DFT results

diamond cubic Si (Fd-3m), interstitial C, net spin 1 μB at charge +1 and 0 μB at charge 0 | HSE06 (remark: such values missed their lab check) | emission FWHM at 0 K for electron capture in charge state +1: 0.14 eV | photoluminescence linewidth at 0 K for recombination of a valence-band hole with the defect in charge state 0: 0.14 eV